Calculated properties

r2SCAN+rVV10 gives the band of the antisymmetric Si-O stretch of O bonded to C and Si (mixed with the O-C stretch of CH3 bonded to O; one mode per cell) at the reacting site after the step O-H* + SiPh(OMe)3 → O-SiPh(OMe)2* + MeOH on amorphous SiO2 with a surface OH density of 4.1 nm⁻² (computational cell 1.5 nm² in area) (remark: such values missed their lab check in r2SCAN+rVV10; one small patch, and a learned potential made the glass; the product may have lower forms) a band position (harmonic approximation) of 843 1/cm and a harmonic frequency with H replaced by D of 804 1/cm.

PBEsol predicts that the Σ5 (310)[001] symmetric tilt grain boundary in fcc Ag (40-site bicrystal, 4.1 Å wide at its narrowest, GBs every 13 Å, 450 eV basis cutoff, strained along the GB normal at 0 K with lateral lattice constants fixed, ε = 0 at the pristine bicrystal length, positive = tensile) (remark: not fully relaxed) has a stress along the loading direction at 18% strain of 7.0 GPa and a stress along the loading direction at 21% strain of 6.6 GPa.

rev-vdW-DF2//r2SCAN+rVV10 gives the etch step F2(g) → F (on a further Ge) + F (on the site's own Ge), with none of the surface's bonds parted, though Si-Ge is stretched to 2.9 Å (the first reaction of F2 near the Ge-Si dimer bond of (*Ge)2(*SiF)GeF) on Si0.5Ge0.5(100)-(2×1), with one F on each dimer atom (1.22 nm² cell) (remark: not checked against measurements; one random arrangement of the alloy) an adsorption energy E_ads prior to reaction, with negative values for exothermic adsorption of -0.13 eV.

HSE06//r2SCAN+rVV10 predicts that the reaction H2O(g) → O(surface) + H2(g) on 4H-SiC(000-1):H (one H per top C atom) following adsorption of 2.0 O per square nanometre (periodic surface cell, 0.98 nm² in area) (remark: r2SCAN+rVV10 missed its lab check on metals; a rebuilt layer, which a real surface needn't reach; on the hexagonally stacked one of this polytype's two terraces) has an average ΔE of reaction over the coverage range from zero to the present coverage of 0.65 eV.

r2SCAN+rVV10 on r2SCAN geometries predicts that an Ta atom inserted into amorphous In2O3 (charge state q = +5, electron chemical potential at midgap, average over the cells' most stable sites) (remark: not checked against measurements; a learned potential made the glass) has a dissolution energy relative to bulk Ta of -9.58 eV and a solution energy relative to a free Ta atom of -17.88 eV.

binary-encounter-Bethe (BEB) theory on G0W0 levels//ωB97X-D3(BJ) predicts that gaseous TaFCl4 (name: tetrachlorofluorotantalum) (remark: not checked against measurements) has an electron-impact TICS at 100 eV of 17.6 Å², an electron-impact TICS at 200 eV of 14.1 Å², an electron-impact TICS at 500 eV of 8.27 Å² and an electron-impact TICS at 1000 eV of 5.01 Å².

LAK on r2SCAN geometries predicts that a Zn atom (bonded to 5 O; 3.29 Å from the defect) at interstitial H (charge -1; as H on metal; nearest metals In at 1.9 Å, In at 2.0 Å, Zn at 2.8 Å, In at 2.9 Å and Zn at 3.1 Å) in amorphous ternary oxide containing indium and zinc in a mole ratio of 1 to 2 (remark: such values missed their lab check; a learned potential made the glass; usually not the lowest form at this charge) has a C_Q(⁶⁷Zn) of -34.8 MHz.

PBEsol on HSE06 geometries gives the Y_Zr-Y_Zr complex in zirconium silicate (ZrSiO4) (I4_1/amd, #141) (charge -1, spin 1/2, about Cs symmetry, nucleus: Y with 8 O at 2.22 to 2.47 Å, part of the defect, 2.47 Å from the atom with the most spin) (remark: the isotropic part lacks core polarization) an isotropic part of the ⁸⁹Y hyperfine tensor of 2.09 MHz and a ⁸⁹Y dipolar hyperfine coupling constant T (A∥ = A_iso + 2T) of 0.08 MHz.

RPBE//rev-vdW-DF2 predicts that SiH2Cl2/C54-TiSi2(111) (Si termination, C6H6 precoverage 1.7 nm⁻²) (slab area 1.82 × 10⁻¹⁴ cm² per cell) (remark: the same calculation in rev-vdW-DF2 missed its lab check on clean surfaces; it may split as it lands) has an E_ads (negative if bound) of 0.27 eV.

HSE06 on r2SCAN geometries predicts that an O atom (bonded to 1 In and 2 Ga; 3.89 Å from the defect) at an O vacancy with one H 3.9 Å away (charge -1; as H on metal; the missing O was bonded to 2 Ga and 1 Zn; the metals nearest to the vacant site are Ga at 1.3 Å, Ga at 2.1 Å, In at 2.1 Å, Ga at 3.3 Å and Ga at 3.4 Å) in amorphous In-Ga-Zn oxide (In:Ga:Zn = 1:2:1) (remark: such values missed their lab check; a learned potential made the glass; metals trap two of the electrons, and in HSE06 such forms are almost never as stable as charge +1; the sign means little, as η is near 1) has a nuclear quadrupole coupling constant C_Q of ¹⁷O of 5.55 MHz.

r2SCAN+rVV10 gives the band of the wag of NH2 bonded to Si (2 modes per cell) at the reacting site before the step N-H* + Hf(NEtMe)4 → N-Hf(NEtMe)3* + HNEtMe on Si(100)-(2×1), with one NH2 and one H on each dimer, and every NH2 on the same side of the row (1.2 nm² cell) an intensity-weighted average harmonic wavenumber of 534 1/cm and a harmonic frequency with H replaced by D of 431 1/cm.

r2SCAN+rVV10 gives the band of the C-H stretch of CH3 bonded to O (the 2nd highest in wavenumber of 3 such; one mode per cell) at the reacting site before the step OMe* + H* → MeOH (earlier: MeOH dissociates at a bond to H) on bare Ir(111) (1.0 nm² cell) an average bond length for the stretching mode of 1.109 Å and a Cartesian spring constant between the bonded atoms along the internuclear axis of 24.8 eV/Å².

LDA on r2SCAN+rVV10 geometries predicts that a freestanding (100)-oriented antipolar Pbca HfO2 thin film with a thickness of 6 cation layers (planes indexed using lattice constants 10.0, 5.2, 5.0 Å, after adsorption of 2 NH3 on each face of the 26 Å² cell) (remark: not checked against measurements; the bare film is only metastable) has a reaction energy per NH3 taken up by the bare film (negative if exothermic) of -1.724 eV.

RPBE//rev-vdW-DF2 predicts that adsorbed MoO3 on the (321) surface of molybdenum (slab area 1.11 × 10⁻¹⁴ cm² per cell) (remark: not checked against measurements; lies above a mixture of thinner and denser layers in rev-vdW-DF2) has an adsorption energy per adsorbate averaged over the adlayer, 4.5 per square nanometre, negative if bound of -5.08 eV.

PBE0-D3(BJ)/SMD//B3LYP-D4 predicts that Ge-Ge bond cleavage by F⁻ in the germanium cluster model GeH2(GeH3)-GeH3 in water (direct mechanism with no adduct intermediate, 4 additional explicit waters, etchant concentration 1 mol/L) (remark: this method missed its lab check; ωB97M-V's barriers for Ge and SiGe are far above those from measured etch rates) has a maximum Gibbs energy rise from the reactants or any minimum to a later transition state at 25 °C of 159.4 kJ mol⁻¹ and a per-bond log10 TST rate (rate in s⁻¹) for 1 M etchant at T = 25 °C of -15.1.

PBEsol ΔSCF on HSE06 geometries predicts that an O atom (bonded to 1 In at 2.00 Å, 1 Hf at 2.00 Å and 1 Zn at 2.04 Å; bonded to the added In; 1.2 Å into the amorphous HfO2 from the interface) at In on Hf's site (charge -1; 0.6 Å into the amorphous HfO2 from the interface) in a stack of non-crystalline HfO2 layer over a non-crystalline InGaZn4O7 underlayer (remark: atoms' shifts narrowly missed their lab check; one small model of the interface) has a ΔBE(O 1s) vs. the interior mean of defect-free amorphous HfO2 of -0.73 eV, an O 1s initial-state shift with respect to the average binding energy in the interior of the amorphous HfO2 without the defect of -0.59 eV and an O 1s final-state shift, referenced to the mean peak position in the interior of the pristine amorphous HfO2 of -0.14 eV.

HSE06 on r2SCAN geometries predicts that a Zn atom (neighbours O at 1.97, 2.02, 2.13 and 2.24 Å; H at 1.64 Å; nearest metal Zn at 2.57 Å; 1.64 Å from the defect) at interstitial H (charge -1; as H on metal; nearest metals Zn at 1.6 Å, Zn at 1.7 Å, Zn at 2.3 Å, Zn at 2.5 Å and Ga at 2.9 Å) in amorphous ternary oxide containing gallium and zinc in a mole ratio of 1 to 2 (remark: such values missed their lab check; a learned potential made the glass; usually not the lowest form at this charge) has a C_Q(⁶⁷Zn) of -14.8 MHz and an EFG asymmetry parameter η of 0.39.

HSE06 on r2SCAN geometries predicts that an Ni atom inserted into amorphous La2Hf2O7 (charge state q = -1, electron chemical potential at midgap, average over the cells' most stable sites) (remark: not checked against measurements; a learned potential made the glass; charge or spin leaves the guest in some cells) has a solution energy relative to a free Ni atom of -0.16 eV.

r2SCAN+rVV10 gives Cd-substituted wurtzite ZnS (4.17% cation-site substitution) (unstressed single-domain crystal, disorder represented by a single Zn46Cd2S48 quasirandom cell) a frozen-ion piezoelectric stress coefficient e33 of -0.72 C/m², an e33 − e33^(0), with e33^(0) the clamped-ion term of 0.95 C/m² and a frozen-ion elastic constant C33 of 184 GPa.

r2SCAN gives substitutional F at the O site in a-InGaZnO with In:Ga:Zn = 1:1:4 (total charge +1, fluoride configuration, first shell of F: Ga/Zn/Zn at 1.98/2.07/2.44 Å) (remark: a learned potential made the glass) a highest harmonic vibrational frequency of the defect atoms (host fixed) of 341 1/cm and a q_Bader of that F of -0.79 e.

HSE06 predicts that Ge on C's site next to O on C's site in C (Fd-3m) (charge -1, spin 1/2, about C1 symmetry, nucleus: C with 3 C at 1.48 to 1.49 Å, with the most spin) has an isotropic ¹³C hyperfine coupling constant of 161 MHz, an anisotropic ¹³C HFC A_aniso (A∥ = A_iso + 2A_aniso) of 73.3 MHz, a spin-up minus spin-down electron count in the atom's Voronoi cell of 0.617 electrons, an atomic s spin population ρs (PAW sphere) of 0.035 electrons and a PAW-sphere p spin population of the atom of 0.398 electrons.

binary-encounter-Bethe (BEB) theory on G0W0 levels//ωB97X-D3(BJ) predicts that gaseous Ti(NMe2) (name: (dimethylamido)titanium) (remark: not checked against measurements; a ground state's spin is unsure) has a rate coefficient for ionization by electron impact (Maxwell–Boltzmann distribution, k_BT_e = 2 eV) of 2.1e-15 m³/s, a rate coefficient for ionization by electron impact (Maxwell–Boltzmann distribution, k_BT_e = 3 eV) of 9.1e-15 m³/s, a rate coefficient for ionization by electron impact (Maxwell–Boltzmann distribution, k_BT_e = 5 eV) of 3.6e-14 m³/s and a rate coefficient for ionization by electron impact (Maxwell–Boltzmann distribution, k_BT_e = 10 eV) of 1.3e-13 m³/s.

r2SCAN predicts that one argon atom captured by a single vacancy in aluminum (Al) (Fm-3m, #225) (Ar in 12-fold Al coordination) has an Ar vibrational energy ħω (lowest of three modes, frozen host lattice) of 21 meV, an energy quantum of the second-highest of the three localised argon vibrations with the host held fixed of 21 meV and a highest Ar vibrational frequency ħω in the rigid-lattice approximation of 21 meV.

r2SCAN+rVV10//rev-vdW-DF2 gives the reaction Ru(EtCp)(dmpd)* → Ru(EtCp)* + dmpd* on Ru(10-15) precovered with 1.2 dmpd per nm² (1.69 nm² cell, dmpd: 2,4-dimethylpentadienyl) (remark: the same calculation in rev-vdW-DF2 missed its lab check on clean surfaces' barriers) an energy barrier for the surface reaction from the adsorbed initial state of 0.16 eV and an energy of the activated complex relative to the reactant in the gas phase of -2.53 eV.

r2SCAN+rVV10 gives a surface N atom (bonded to 2 Si, and to C of the adsorbate; 0.3 Å below the adsorbate-free surface's top heavy atom) beside intact adsorbed RuCp2 on clean β-Si3N4(0001) slab (0.67 nm⁻² coverage) (remark: the surface is metastable, as it has a lower form; partly dissociated, with a bond stretched by over 18%) a shortest N–Si bond length of 1.72 Å, a d_max(N–Si) of 1.73 Å and a surface–adsorbate N–C bond length of 1.47 Å.

r2SCAN predicts that an O atom (bonded to 1 In and 2 Ga; to 2 In and 2 Ga without the defect; 2.74 Å from the defect) at interstitial H (charge -1; as H on metal; nearest metals In at 1.8 Å, In at 2.0 Å, Ga at 2.4 Å, Ga at 3.3 Å and Ga at 3.6 Å) in amorphous ternary oxide containing indium and gallium in a mole ratio of 2 to 1 (remark: not checked against measurements; a learned potential made the glass; usually not the lowest form at this charge; without the cell's charged background, about 0.2 eV higher per unit of positive charge; with the core hole its sign may differ) has an initial-state chemical shift of the O 1s binding energy from its mean in the defect-free film of 0.31 eV and an O 1s binding energy shift without final-state effects, relative to the same atom in the absence of the defect of -0.53 eV.

rev-vdW-DF2 predicts that the reaction Si3H8* → SiH3SiH2SiH2* + H* on Si-terminated tetragonal WSi2(112) precovered with 6.4 Br per nm² (1.24 nm² cell) (remark: the layer has a lower arrangement that the search missed; the surface itself rearranges; the layer rearranges into a higher form than its reference, and a lower one may exist; the saddle is mainly another motion than the bond's breaking) has a Si-H bond length in the transition state (breaking bond) of 1.82 Å, an imaginary frequency of the transition state (magnitude, rigid slab) of 219 1/cm, a total net Bader charge of the adsorbed species in the TS geometry of -0.17 e and a change in forward activation energy on including zero-point energy of -0.03 eV.

transition-state theory on PBEsol with r2SCAN+rVV10's prefactor gives a nickel adatom on tantalum (100) (remark: the same calculation in r2SCAN+rVV10 missed its lab check on barriers; the prefactor is assumed, and may be tenfold off) an exchange rate per path with a surface atom at 25 °C of 4.8e-18 s⁻¹, an exchange rate per path with a surface atom at 100 °C of 4.8e-12 s⁻¹, an exchange rate per path with a surface atom at 250 °C of 3.3e-05 s⁻¹ and an exchange rate per path with a surface atom at 400 °C of 0.21 s⁻¹.

r2SCAN+rVV10 predicts that the reaction Ge-H* + InMe3 → Ge-InMe2* + CH4 (ligand exchange on a hydrogen-ended surface) on H-passivated Ge(111), one H per top Ge (slab model with a 1.25 nm² lateral cell) (remark: not checked against measurements) has an E_ads of the unreacted molecule (negative = bound) of -0.43 eV, an energy of the separated products relative to the separated reactants of -1.44 eV, an E_rxn with the gaseous product still adsorbed, relative to the separated reactants of -1.64 eV and an E_des (product) of 0.20 eV.

TASK predicts that an O vacancy with added N near the interface of amorphous Al2O3 on β-Ga2O3(-201) (0.7 Å into the amorphous Al2O3 from interface 2) (remark: one site in one model; the same calculation in HSE06 missed its lab check) has a (0/-1) trap energy level above the β-Ga2O3 valence band (ET − EV) of 1.71 eV.

HSE06 on r2SCAN geometries gives a Ga atom (bonded to 4 O; 3.00 Å from the defect) at an O vacancy (charge +2; the missing O was bonded to 1 In and 2 Ga; nearest metals Ga at 2.1 Å, In at 2.1 Å, Ga at 2.6 Å, Ga at 3.0 Å and In at 3.5 Å) in amorphous 1:4:1 indium-gallium-zinc oxide (remark: such values missed their lab check; a learned potential made the glass) a quadrupole interaction constant C_Q of the ⁷¹Ga nucleus of 23.6 MHz.

B3LYP-D4/C-PCM predicts that the first transition state in the aqueous cleavage of the Sn-N bond of SnF3-NHSn(OH)3 (a cluster model of the oxidised surface of a nitride of Sn) by HF with H3O⁺ (3 further explicit waters, etchant at 1 mol/L, its parts already together, a path on which the metal first binds the new group; at this point: Sn-F forms and 2 H transfers) has a Sn–N distance to the leaving group of 2.164 Å, an imaginary frequency magnitude of 58 1/cm, an internuclear distance of the nascent Sn–F bond of 3.392 Å and an entering group–reaction centre–leaving group angle of 70 deg.